Within HSE06, AuCuAl<sub>2</sub>O<sub>4</sub> in P-6m2 (in the AuCuGa<sub>2</sub>O<sub>4</sub> lattice) is found to have a calculated minimum direct band gap of 3.198 eV.

AuIn<sub>3</sub>As<sub>2</sub>Te<sub>2</sub> in P-4m2 (in the AgIn<sub>3</sub>As<sub>2</sub>Te<sub>2</sub> lattice) was studied in HSE12, where its calculated minimum direct band gap equals 0.199 eV.

BiSbSTeSe in Cm (-1% biaxial strain in the (100) plane) was studied in r2SCAN+D4, where its elastic strain energy equals 1.442 meV per atom and its mean in-plane stress σ<sub>∥</sub> (positive = tensile) equals -0.796 GPa.

In<sub>3</sub>AsS<sub>3</sub> in Cm (under uniaxial strain of +1.5% in the [001] direction) was studied in PBEsol, where its average volume per atom equals 27.8 Å3/atom.

Within vdW-DF-cx, K<sub>2</sub>Na<sub>2</sub>OSe in P4mm (+0.8% (100) biaxial strain) is found to have an elastic strain energy of 0.473 meV per atom and a mean in-plane stress σ<sub>∥</sub> (positive = tensile) of 0.470 GPa.

Within WC, MnAgAu<sub>2</sub>S<sub>4</sub> in I-42m is found to have a N(E) within ~0.4 eV of E<sub>F</sub> of 0.462 states/eV per atom, a spin polarization near the Fermi level of 48.10 % and a largest local spin magnetic moment μ<sub>spin</sub> of 2.092 μB.

Within HSE12, RbSrIrH6 in F-43m (on the lattice of CsSrIrH6) is found to have a calculated minimum direct band gap of 4.789 eV.

fcc Au (under uniaxial strain of +0.75% in the [111] direction) was studied in HSE06, where its calculated band gap equals 0.00 eV. In experiments on unstrained Au (Fm-3m), the band gap is 0 eV (a metal, no gap).

Within HSE03, Sn<sub>2</sub>Ge<sub>5</sub>C in R3m is found to have an average volume per atom of 21.9 Å3/atom.

Within r2SCAN+rVV10, Mg<sub>3</sub>Sc<sub>4</sub>Rh in P4/mmm is found to have a spin polarization near the Fermi level of 4.83 %.

GaAlBNAs<sub>2</sub> in Cm was studied in N12, where its average volume per atom equals 15.5 Å3/atom.

MnGa4 in Im-3m (+1% biaxial strain in the (111) plane) was studied in rVV10, where its net magnetization equals 0.00 Bohr magnetons per atom.

Within MACE-MPA-0 (machine-learned potential), AlSn<sub>3</sub>Cu<sub>2</sub> in Fmm2 (under uniaxial strain of -2.4% in the [010] direction) is found to have a lowest q = 0 optical phonon frequency ν<sub>opt</sub> (minus sign if imaginary) of 56.03 cm-1.

Within r²SCAN, Ag5Sn in C2 (-2% biaxial strain in the (100) plane) is found to have a calculated band gap of 0.00 eV.

Within PBEsol+DMFT, Ba2LaRuO6 in P-1 (-0.5% biaxial strain in the (100) plane) (remark: not the ground state) is found to have a calculated band gap of 1.23 eV.

Within PBEsol, CaNiAsN in P4/nmm is found to have a N(E) within ~0.2 eV of E<sub>F</sub> of 0.429 states/eV per atom, a Hill shear modulus of 51.51 GPa, a Hill-averaged Young's modulus of 133.9 GPa, a c<sub>11</sub> of 156.4 GPa, a c<sub>12</sub> of 71.84 GPa and a c<sub>13</sub> of 84.39 GPa.